Calculated properties

| Crystal | Space group | Case | Method | Surface energy γ [J/m²] |
|---|---|---|---|---|
| silver germanide (Ag8Ge) | I4/mmm | (100) facet, 8.6 Å film | DFT-r2SCAN | 1.01 |